formula & symmetry & functional & result \\
\hline
Sr$_2$Pd$_3$PtAs$_4$ & No. 115 & DFT-r2SCAN & average Sr Bader charge 1.44 e; average Pd Bader charge -0.38 e; average Pt Bader charge -0.66 e; average As Bader charge -0.27 e \\
Zr$_3$NiAs$_2$ & No. 62 & DFT-r2SCAN & average Zr Bader charge 1.31 e; average Ni Bader charge -0.82 e; average As Bader charge -1.56 e \\